LiScAu2Sb2 [No. 115]
functional: r2SCAN with spin-orbit coupling
signed inversion gap at the r2SCAN level (positive if normal, negative if inverted): 0.36 eV

BiSe2 [No. 12]
functional: r2SCAN with spin-orbit coupling
signed inversion gap at the r2SCAN level (positive if normal, negative if inverted): 0.47 eV

K2ZnPb [No. 63]
functional: r2SCAN with spin-orbit coupling
signed inversion gap at the r2SCAN level (positive if normal, negative if inverted): 0.76 eV

Pb2SbCl [No. 187]
functional: r2SCAN with spin-orbit coupling
signed inversion gap at the r2SCAN level (positive if normal, negative if inverted): -0.77 eV

Bi2GeTe3 [No. 123]
functional: r2SCAN with spin-orbit coupling
signed inversion gap at the r2SCAN level (positive if normal, negative if inverted): -1.19 eV

PdTl4I2 [No. 139]
functional: r2SCAN with spin-orbit coupling
signed inversion gap at the r2SCAN level (positive if normal, negative if inverted): -3.32 eV

rock-salt CdO
functional: r2SCAN with spin-orbit coupling
signed inversion gap at the r2SCAN level (positive if normal, negative if inverted): 1.44 eV

Tl2Sn2Te3 [R-3m]
functional: r2SCAN with spin-orbit coupling
signed inversion gap at the r2SCAN level (positive if normal, negative if inverted): 0.06 eV

GeAsTe [No. 166]
functional: r2SCAN with spin-orbit coupling
signed inversion gap at the r2SCAN level (positive if normal, negative if inverted): -0.62 eV

1T-ZrTe2
functional: r2SCAN with spin-orbit coupling
signed inversion gap at the r2SCAN level (positive if normal, negative if inverted): 0.12 eV

GeAs2Te4 [No. 166]
functional: r2SCAN with spin-orbit coupling
signed inversion gap at the r2SCAN level (positive if normal, negative if inverted): 0.58 eV

HgPtO2 [No. 12]
functional: r2SCAN with spin-orbit coupling
signed inversion gap at the r2SCAN level (positive if normal, negative if inverted): 1.51 eV